Simulation summary

* Si-H-terminated α-cristobalite SiO2(101) (4.9 groups/nm²), reaction SiMe3(NMe2) → SiMe3* + NMe2* (opening one of the surface's Si-O bonds; SiMe3(NMe2) = (dimethylamino)trimethylsilane), 1.63 nm² cell, gas at 10 Pa: transition-state theory on optB88-vdW//r²SCAN+rVV10 (remark: r2SCAN+rVV10 missed its lab check on sticking probabilities; with estimated vibrations) log10 of the rate constant of the reaction from the adsorbed state in s⁻¹ (250 °C) -8.1